Pt₃Ni₂ [P1̄], H interstitial | r2SCAN meta-GGA | binding energy of an extra hydrogen atom to the host lattice -0.30 eV | V(host + one H atom) − V(host) 2.3 Å^3 | total magnetic moment of the cell with one extra H atom relative to the pristine cell -0.66 μ_B | net moment loss −ΔM on addition of one H atom 0.66 μ_B
tetragonal GeS₂ (110) surface [I4̄2d] | band alignment in G0W0 (on r2SCAN's bands) | IP (G0W0) 7.53 eV | one-shot GW electron affinity at the most stable facet 3.45 eV
TiNF [Pmmn], Al at the Ti position | derived from HSE06 and from a hydrogen-like model (on r2SCAN+rVV10's band mass) | distance from the dopant's acceptor transition level to the nearer of the VBM and CBM 0.00 eV
CrW₃ [Fm3̄m] | r2SCAN meta-GGA | calculated energy band gap 0.00 eV
NbPdGe [Pnma] | r2SCAN meta-GGA | elastic shear modulus 66 GPa | E 177 GPa
Ta₅HfC₅ [C2/m], phosphorus dissolved at low concentration | r2SCAN meta-GGA | E_sol(P) 0.99 eV | P solution enthalpy at saturation 2.41 eV | P solute misfit volume ΔV 9.0 Å^3
ordered Mg₀.₂₅Cd₀.₅Zn₀.₂₅Te [I4̄] | HSE06 hybrid DFT | calculated E_g^dir 2.14 eV | calculated E_gap with SO coupling 1.85 eV
OsGd₂ [Fm3̄m] | r2SCAN+rVV10 | magnetization M 0.00 μB/atom
PdLi₂Br₄ (010) surface [Cmce] | r2SCAN+rVV10 | surface energy 0.24 J m⁻²
Nb₁₅Mg₃₂SbO₇₂ [P3] | r2SCAN meta-GGA | cell volume per atom 10.8 Å^3/atom
CdMg₂Se₃ [Cc] | G0W0@r2SCAN (with r2SCAN's spin-orbit coupling added) | calculated smallest direct gap from G0W0 with spin-orbit coupling 3.43 eV | calculated offset of the smallest direct gap above the band gap in G0W0 with SOC 0.00 eV
Ga₂₄Nb₇Ti [P4/mmm] | r2SCAN meta-GGA | K_0 134 GPa
InNb₅ (001) surface [C2/m] | r2SCAN meta-GGA | vacuum work function 4.16 eV
AgSc₃N [Imma] | HSE06 hybrid DFT | calculated energy band gap 0.00 eV
Ir₃Th (221) surface [Pm3̄m] | r2SCAN meta-GGA | surface energy 1.65 J m⁻²
Ga₂SiS [I4̄2d] | HSE06 hybrid DFT | hole Fermi surface complexity factor (HSE06) 5.8 | minimum effective mass of holes over all directions at the HSE06 level 0.74 mₑ | m_h* in the heaviest direction (HSE06) 0.81 mₑ | smallest HSE06 direct gap between the top two valence bands near the band edge 0.02 eV | assured HSE06 complexity factor for holes 3.0 | assured HSE06 hole DOS effective mass 1.94 mₑ
ZnCa₂As₂ [Ibam] | r2SCAN meta-GGA | magnetization M 0.00 μB/atom
Ti₈O [P3̄m1] | r2SCAN meta-GGA | cell volume per atom 15.7 Å^3/atom
Zr2Fe3Ge [P63/mmc], (11-20) surface, slab: large | r2SCAN meta-GGA | O adsorption energy (r2SCAN) -3.027 eV
Mo₂W₅Ta₅ [P4/mmm] | r2SCAN meta-GGA | elastic shear modulus 95 GPa | E 253 GPa
KSbO3-type Ir₃Bi₃O₁₁ | r2SCAN meta-GGA | K_0 153 GPa
GaBiO₄ [Cmmm] | r2SCAN meta-GGA | elastic shear modulus 82 GPa | E 215 GPa
Sc2Mo3O12 [Pbcn], (100) surface | the study of adsorption in HSE06 (starting from r2SCAN's structures) | energy of adsorption of OH from the Heyd–Scuseria–Ernzerhof (HSE06) functional 2.36 eV
antiperovskite AlSc₃C [Pm3̄m] | r2SCAN meta-GGA | cell volume per atom 18.2 Å^3/atom
ordered Sr₀.₉₃₇₅Ca₀.₀₆₂₅GeO₃ [Fm3̄m] | r2SCANh | calculated energy band gap 2.03 eV
Cu3Pd13S7 [R3m] | RPBE (remark: on (11−20)) | double-layer capacitance (RPBE) 14.5 μF/cm² | RPBE potential of zero charge U_PZC -0.08 V
ordered MnGe₀.₀₆₂₅Si₀.₉₃₇₅O₃ [P1] | r2SCAN+U | magnetization M 0.00 μB/atom
Cu₂Rh₃Sb [P3̄m1] | r2SCAN+rVV10 | cell volume per atom 13.8 Å^3/atom
ordered InAs₀.₇₅P₀.₂₅ [Pmm2] | HSE06 with spin-orbit coupling where it matters, at 300 K | m*_DOS,h (HSE06) 0.49 mₑ
Hf₃Sc₅N₈ [R3̄m] | DFT (PBEsol) | magnetization M 0.00 μB/atom
Sb3Te2Se2 [C2/m] | r2SCAN+rVV10 | elongation of the equilibrium crystal shape 1.05 | Wulff shape flatness 1.32 | percentage area of the main crystallographic form in the equilibrium habit 36 % | Wulff-shape surface energy Σγ_hkl A_hkl/ΣA_hkl 0.262 J m⁻² | E_f of a 5 nm nanoparticle -0.061 eV per atom | ECS sphericity 0.91
Bi₁₅LuLa₁₆O₄₈ [R3] | B3LYP | magnetization M 0.00 μB/atom